First-principles data

Crystal, Symmetry, Case, Theory, Remark, Volume per atom [A^3/atom]
D019 InNi3, -, -, PET-OMat-S (machine-learned potential), -, 13
LaMo2NSi2, "I4/mmm, #139", -, HISS, -, 17
Al4As3Ga2N3, "Cm, #8", +1.6% uniaxial strain along [100], GGA-PBEsol, -, 16
Sc6Bi2SbS3, C2/m, -, AM05, -, 21
AlTe, "C2/m, #12", -, HSE06+D3(BJ), -, 29
As2Ga7N3Sb2, "P1, #1", -, GGA-PBEsol, -, 18
COTe, "R3m, #160", -, HSE06+D3, doubtful: two programs disagree under rev-vdW-DF2, 30
Bi2Sb6Sn3, "R3m, #160", -, GGA-PBEsol, -, 30